Simulation summary

## amorphous HfO2 with 6.7 OH per nm², reaction SiMe3(OMe) → SiMe3* + OMe* (with further changes of bonds; SiMe3(OMe) = methoxytrimethylsilane), 1.19 nm² cell
r2SCAN+rVV10 results
remark: one patch of a glass that a learned potential made
Bader partial charge on the reacting Hf atom in the transition-state structure: 2.75 e
Bader partial charge on the reacting Si atom in the transition-state structure: 3.03 e